Computed values

Formula  Symmetry  Method  Long-wavelength limit of the optical refractive index n∞  Clamped-ion dielectric permittivity ε(∞)  Real part of the complex refractive index at 589 nm  Birefringence in the long-wavelength limit  Δn at 589 nm  Abbe value
CsKAl2Cl8  R-3  r2SCAN+rVV10 shifted to the HSE06 gap  1.61  2.58  1.62  0.001  0.001  53